revPBE0 run on BiCuSe3Sr [P2_1/m, no. 11] finished: calculated direct band gap = 2.235 eV
MS1 run on AgCd2GaTe4 [I-42m, no. 121], ε_biax = +1% in the (001) plane finished: energy relative to the unstrained structure = 0.940 meV/atom, average in-plane normal stress (+ tensile, − compressive) = 0.473 GPa
DFT (PBEsol) run on ordered Sn0.125Si0.875 [R3, no. 146] finished: volume = 19.2 Å3/atom
DD-r2SCANH run on 1T-SnSe2 [P-3m1], at 2 GPa finished: calculated bandgap = 1.14 eV; vs lab value: SnSe2 (CdI2 type, P-3m1) at ambient pressure: band gap = 1.03 eV (single crystal, 77 K, indirect, forbidden transitions, phonon energy ignored, optical absorption edge)
DFT (PBEsol) run on InScZr [P6_3/mmc, no. 194] finished: formation energy per atom = -0.36 eV atom⁻¹
DFT (PBEsol) run on Ge2Pb7Sn3 [Cm, no. 8] (remark: without LO-TO splitting) finished: highest optical phonon frequency at Γ = 188 cm^-1
hybrid DFT (HSE06) run on Al2GaTa [I4/mmm, no. 139] finished: average DOS within approximately ±0.2 eV of the Fermi level = 0.086 states/eV per atom, shear modulus (VRH average) = 113.2 GPa, Young's modulus (Voigt–Reuss–Hill average) = 269.2 GPa, second-order elastic constant C11 = 278.0 GPa, second-order elastic constant C12 = 108.7 GPa, second-order elastic constant C13 = 53.57 GPa
hybrid DFT (HSE06) run on HfCuNi [I4mm] finished: average DOS within approximately ±0.2 eV of the Fermi level = 0.282 states/eV per atom, mean Fermi velocity ⟨v_F⟩ = 6.453 10⁵ m/s